Computed values

Crystal & System & Method & Remark & 200 °C forward rate constant, log10(k/s⁻¹) & 300 °C forward rate constant, log10(k/s⁻¹) & 400 °C forward rate constant, log10(k/s⁻¹) & 300 °C reverse rate constant per site at unit coverages, log10(k/s⁻¹) \\
\hline
surface reaction CH3OH_ads → CH2OH_ads + H_ads on Rh(211) with 5.6 × 10¹⁴ cm⁻² of preadsorbed Cl & surface cell area 1.07 nm² & harmonic transition-state theory on optB88-vdW//rev-vdW-DF2 & the same calculation in rev-vdW-DF2 missed its lab check on clean surfaces' barriers; the barrier may be too high, as the path starts above the reactants' lowest state & 4.6 & 6.0 & 7.0 & 8.6 \\